crystal; system; functional; remark; result
amorphous SiO2 with an OH coverage of 4.1 nm⁻²; etch step (*O)3Si(OH) + HF(g) + NH3(g) → (*O)2SiF(OH) + *OH + NH3(g) (HF breaking the Si-O back bond, with NH3 as the proton's relay), initial Si site coordination: 4 O at 1.60/1.63/1.64/1.64 Å, A_cell = 1.45 nm²; RPBE//r2SCAN+rVV10; "r2SCAN+rVV10 missed its lab check on barriers; a higher saddle may lie on the way; one patch of a glass that a learned potential made; one site of one small amorphous model; the saddle covers only a later part of the step; the surface is metastable, as it has a lower form"; "activation barrier (from the adsorbed state) 1.28 eV; transition-state energy (relative to the separated reactants) 0.08 eV"
H-covered Ge(111) with one adatom bound to each topmost Ge; etch step (*Ge)SiH2F + HF(g) + H2O(g) → *GeH + H2O(g) + SiH2F2(g) (HF breaking the last Si-Ge back bond, with H2O as the proton's relay), 1.25 nm² surface cell; HSE06-D3(BJ)//r2SCAN+rVV10 with a CCSD(T) cluster correction; r2SCAN+rVV10 missed its lab check on barriers; "activation barrier (from the adsorbed state) 0.89 eV; transition-state energy (relative to the separated reactants) 0.25 eV; reverse barrier (from the adsorbed products) 1.83 eV"